{"compound": "Hf2Mo", "space_group": "Cmcm", "system": "under uniaxial strain of +2% in the [010] direction", "method": "DFT (r2SCAN)", "remark": "without LO-TO splitting", "top optical phonon [cm-1]": 188}